DFT results

SrCaHf2O6 (space group No. 31) | r²SCAN | magnetic moment per atom: 0.00 Bohr magnetons per atom
ThFeCo4 (space group No. 187) | r²SCAN | magnetic moment per atom: 1.38 Bohr magnetons per atom
Pd2S (space group No. 215) | r²SCAN+rVV10 | magnetic moment per atom: 0.00 Bohr magnetons per atom
CoNi2P (space group No. 5) | r²SCAN+rVV10 (remark: the magnetic order is undecided) | magnetic moment per atom: 0.28 Bohr magnetons per atom
BaLaCu2O4 (space group No. 51) | HSE06 | magnetic moment per atom: 0.00 Bohr magnetons per atom
CdIn4As4Te (space group No. 82) | r²SCAN+rVV10 | magnetic moment per atom: 0.00 Bohr magnetons per atom
TmTe2 (space group No. 129) | PBEsol (remark: 4f moments left out) | magnetic moment per atom: 0.00 Bohr magnetons per atom
W2Mo2Mn3 (space group No. 191) | PBEsol | magnetic moment per atom: 0.00 Bohr magnetons per atom
Ga2SnO3 (space group No. 11) | r²SCAN+rVV10 | magnetic moment per atom: 0.00 Bohr magnetons per atom
YAu2InSe5 (space group No. 194) | r²SCAN+rVV10 | magnetic moment per atom: 0.00 Bohr magnetons per atom
TiO(CO3) (space group No. 14) | r²SCAN+rVV10 | magnetic moment per atom: 0.00 Bohr magnetons per atom
FeB-type TiSi (space group Pnma) | PBEsol | magnetic moment per atom: 0.00 Bohr magnetons per atom
CeCoB4 (space group No. 139) | r²SCAN | magnetic moment per atom: 0.07 Bohr magnetons per atom
NaZnAlN2 (space group No. 10) | r²SCAN | magnetic moment per atom: 0.00 Bohr magnetons per atom
Sc2WO5 (space group No. 84) | r²SCAN | magnetic moment per atom: 0.00 Bohr magnetons per atom
PtBe2B2 (space group No. 59) | r²SCAN | magnetic moment per atom: 0.00 Bohr magnetons per atom
SnGe2Sb (space group No. 164) | r²SCAN+rVV10 | magnetic moment per atom: 0.00 Bohr magnetons per atom
Y4Zr3O12 (space group P-1) | r²SCAN | magnetic moment per atom: 0.00 Bohr magnetons per atom
MnCo2Ga4 (space group No. 123) | r²SCAN (remark: the magnetic order is undecided) | magnetic moment per atom: 0.00 Bohr magnetons per atom
CeFeInCl6 (space group No. 102) | r²SCAN+U (remark: the magnetic order is undecided) | magnetic moment per atom: 0.56 Bohr magnetons per atom
Y4AgGa3 (space group Imm2) | r²SCAN | magnetic moment per atom: 0.06 Bohr magnetons per atom
InAl3N4 (space group No. 33) | r²SCAN | magnetic moment per atom: 0.00 Bohr magnetons per atom
LiMnSe2 (space group Pbcn) | r²SCAN | magnetic moment per atom: 1.00 Bohr magnetons per atom
Tm3ScS6 (space group No. 12) | r²SCAN (remark: 4f moments left out) | magnetic moment per atom: 0.00 Bohr magnetons per atom